{"formula": "cubic ordered Mg0.25Zn0.75Se", "sg": "P-43m", "case": "light: 450, lifetime: 1, gap: HSE06, bands: semilocal", "xc": "a photovoltaic cell's simulation (drift-diffusion, with HSE06's gap and AMSET on r²SCAN's bands)", "optical-to-electrical conversion efficiency under 450 nm laser irradiation [%]": 63.0, "Voc under 450 nm laser irradiation [V]": 2.05, "short-circuit current density Jsc normalized to laser irradiance at 450 nm [mA/W]": 360, "fill factor (FF) under a 450 nm laser [%]": 85}
{"formula": "trigonal MnZnO2", "sg": "P3m1", "xc": "r²SCAN+U", "maximum local moment m_max [μB]": 3.98, "Js [T]": 0.00, "energy of the lowest non-ferromagnetic order relative to the ferromagnetic state [meV per magnetic atom]": -111}
{"formula": "CrGe3", "sg": "P-3m1", "xc": "r²SCAN", "total magnetic moment per atom [μB per atom]": 0.0}
{"formula": "VAu", "sg": "I41/amd", "xc": "r²SCAN", "volume per atom [Å³/atom]": 16}
{"formula": "BaMgPF", "sg": "P4/nmm", "xc": "r²SCAN", "density [g cm⁻³]": 3.96, "cohesive energy Ec [eV atom⁻¹]": 4.31}
{"formula": "tetragonal Ta3C2", "sg": "P4/nmm", "xc": "r²SCAN", "E_f [eV atom⁻¹]": -0.6}
{"formula": "rhombohedral Al2Be3Rh4Co2", "sg": "R-3m", "xc": "PBEsol+DMFT at 600 K with a fixed double counting", "magnetic-ion contribution to the states at the poorer edge of the DMFT gap (0 if there is no gap or a wide band sets it) [%]": 0.00}
{"formula": "rhombohedral NiSiB2O6", "sg": "R-3", "xc": "r²SCAN+U", "E_f [eV atom⁻¹]": -2.5}